compound	case	method	remark	result
polar orthorhombic (Pca21) ZrO<sub>2</sub> with Y on 12.5% of the cation sites and Mo on 6.25% of the cation sites	zero external stress, single Zr<sub>26</sub>Y<sub>4</sub>Mo<sub>2</sub>O<sub>64</sub> SQS cell, concerted ferroelectric switching via tetragonal geometry	HSE06 on r2SCAN+rVV10 geometries	-	theoretical band gap (at the transition state) 3.25 eV
polar orthorhombic (Pca21) HfO2 with Sm on 12.5% of the cation sites and compensating vacancies on 3.12% of the O sites	stress-free, one quasi-random Hf28Sm4O62 cell	DFT (PBEsol)	not checked against measurements; 4f levels left out	theoretical band gap (counting any defect levels) 3.79 eV
AlN in the sodium chloride structure with Zn occupying 8.33% of the cation positions and O occupying 8.33% of the anion positions	cell and ions relaxed to zero stress, single Al<sub>44</sub>Zn<sub>4</sub>N<sub>44</sub>O<sub>4</sub> SQS cell	HSE06 on r2SCAN+rVV10 geometries	this method missed its lab check	theoretical band gap (counting any defect levels) 5.68 eV
4-layer stack of InSe in AbbA BccB CbbC BccB stacking	registry given bottom first, anions in caps	rev-vdW-DF2	not checked against measurements	theoretical band gap 0.62 eV
wurtzite MgO with 8 Be for Mg in 16 formula units	lowest arrangement found, stress-free, space group Pca21	HSE06 on r2SCAN+rVV10 geometries	not checked against measurements; the wurtzite cell's phonons weren't tested	theoretical band gap 6.27 eV
wurtzite AlN doped with 8.33% In on the cation sites	Al<sub>44</sub>In<sub>4</sub>N<sub>48</sub> SQS (one configuration), (0001) film strained biaxially by -1%, homogeneous +P to -P or reverse switching through the layered hexagonal structure	HSE06 on r2SCAN+rVV10 geometries	-	theoretical band gap (at the transition state) 4.29 eV
wurtzite AlN with Mg on 25% of the cation sites and Ge on 25% of the cation sites	stress-free, one quasi-random Al24Mg12Ge12N48 cell	DFT-LDA	the same calculation in HSE06 missed its lab check	theoretical band gap (counting any defect levels) 1.91 eV
Si-alloyed BaTiO<sub>3</sub> perovskite with 1 Si on the Ti sublattice per 8 formula units	stress-free, space group Cm	DFT (PBEsol)	not checked against measurements; functionals give different space groups	theoretical band gap 1.88 eV
thulium-doped tetragonal ZrO<sub>2</sub> (space group P42/nmc) with Tm on 18.8% of its cation sites and compensating vacancies on 4.69% of its O sites	cell and ions relaxed to zero stress, single Zr<sub>26</sub>Tm<sub>6</sub>O<sub>61</sub> SQS cell	HSE06 hybrid DFT	not checked against measurements; the tetragonal cell is distorted, and is tetragonal only on average; nearer to cubic than to tetragonal; 4f levels left out	theoretical band gap (counting any defect levels) 5.44 eV
tetragonal polymorph of Hf<sub>0.5</sub>Zr<sub>0.5</sub>O<sub>2</sub> (P42/nmc) with titanium replacing 9.38% of the host cations	cell and ions relaxed to zero stress, single Zr<sub>15</sub>Hf<sub>14</sub>Ti<sub>3</sub>O<sub>64</sub> SQS cell	DFT (PBEsol)	not checked against measurements	theoretical band gap (counting any defect levels) 3.29 eV
HfO<sub>2</sub>:Sr (Pca2₁, 3.12% cation-site substitution, 1.56% of O sites vacant for charge balance)	(111) film, -2% biaxial strain, Hf<sub>31</sub>SrO<sub>63</sub> SQS cell, homogeneous polarization switching with polar and spacer layers interchanged	HSE06 on r2SCAN+rVV10 geometries	-	theoretical band gap (at the transition state) 5.50 eV
Gd,Ta co-doped antipolar orthorhombic Pbca HfO<sub>2</sub> with 12.5% Gd and 12.5% Ta on the cation sites	cell and ions relaxed to zero stress, single Hf<sub>24</sub>Gd<sub>4</sub>Ta<sub>4</sub>O<sub>64</sub> SQS cell	HSE06 on r2SCAN+rVV10 geometries	not checked against measurements; 4f levels left out	theoretical band gap (counting any defect levels) 5.03 eV
bilayer of WSSe (Se-W-S from the bottom) on MoSSe (Se-Mo-S from the bottom) in AbA CbC stacking	sites labeled bottom to top, uppercase for anions and lowercase for cations, strained to the same lattice parameter	HSE06 on r2SCAN+rVV10 geometries	not checked against measurements	theoretical band gap 1.09 eV
anatase TiO<sub>2</sub>/ZrO<sub>2</sub> (001) superlattice	alternating blocks of 3 and 1 cation layers, unstressed cell, SG C2	r2SCAN+rVV10	not checked against measurements; its symmetry isn't settled	theoretical band gap 2.55 eV
samarium-doped tetragonal ZrO<sub>2</sub> (space group P42/nmc) with Sm on 6.25% of its cation sites and compensating vacancies on 1.56% of its O sites	cell and ions relaxed to zero stress, single Zr<sub>30</sub>Sm<sub>2</sub>O<sub>63</sub> SQS cell	HSE06 on r2SCAN+rVV10 geometries	not checked against measurements; 4f levels left out	theoretical band gap (counting any defect levels) 5.65 eV
rutile TiO<sub>2</sub> codoped with 1 Y_Ti and 1 Cl_O per 8 f.u.	most stable configuration found, cell and ions fully relaxed, Cm symmetry	DFT (PBEsol)	not checked against measurements	theoretical band gap 2.24 eV
(Ca, Ta) co-doped monoclinic ZrO<sub>2</sub> (P21/c) with 3.12% Ca and 6.25% Ta on the cation sites	cell and ions relaxed to zero stress, single Zr<sub>29</sub>Ta<sub>2</sub>CaO<sub>64</sub> SQS cell	HSE06 on r2SCAN+rVV10 geometries	not checked against measurements	theoretical band gap (counting any defect levels) 5.12 eV
wurtzite Al<sub>0.67</sub>Sc<sub>0.33</sub>N doped with 16.7% Lu on the cation sites	0 GPa, one Al<sub>24</sub>Sc<sub>16</sub>Lu<sub>8</sub>N<sub>48</sub> quasirandom supercell, spatially uniform +P to −P switching through P6_3/mmc	HSE06 on r2SCAN+rVV10 geometries	-	theoretical band gap (at the transition state) 2.17 eV
(Sc, Nb) co-doped monoclinic ZrO<sub>2</sub> (P21/c) with 12.5% Sc and 12.5% Nb on the cation sites	cell and ions relaxed to zero stress, single Zr<sub>24</sub>Sc<sub>4</sub>Nb<sub>4</sub>O<sub>64</sub> SQS cell	DFT (PBEsol)	not checked against measurements	theoretical band gap (counting any defect levels) 2.86 eV
Al-substituted rutile TiO<sub>2</sub> (16-f.u. supercell, 2 Al_Ti, 1 oxygen vacancy)	lowest arrangement found, (110) film strained 50% of the way to the lattice of SnO2, space group Cm	HSE06 on r2SCAN+rVV10 geometries	not checked against measurements; the rutile cell can't hold a distortion that may lower it; for one orientation of the dopants	theoretical band gap 3.55 eV
perovskite SrTiO3 with 3 Ba for Sr in 4 formula units	lowest arrangement found, (111) film at -2% biaxial strain, space group Pm	HSE06 on r2SCAN+rVV10 geometries	not checked against measurements; for one orientation of the dopants	theoretical band gap 3.57 eV
wurtzite GaN doped with 8.33% Y on the cation sites	(0001) film, biaxial strain ε = 0%, one Ga<sub>44</sub>Y<sub>4</sub>N<sub>48</sub> quasirandom cell, lowest-lying unconstrained +P to −P path found, 48 f.u.	HSE06 on r2SCAN+rVV10 geometries	-	theoretical band gap (at the transition state) 3.01 eV
Zn-alloyed SrTiO<sub>3</sub> perovskite with 1 Zn on the Sr sublattice per 4 formula units	stress-free, space group Pm	DD-PBE0 on r2SCAN+rVV10 geometries	not checked against measurements	theoretical band gap 3.94 eV
monoclinic (P21/c) Hf0.5Zr0.5O2 with Lu on 6.25% of the cation sites and compensating vacancies on 1.56% of the O sites	stress-free, one quasi-random Hf15Zr15Lu2O63 cell	HSE06 hybrid DFT	not checked against measurements	theoretical band gap (counting any defect levels) 5.00 eV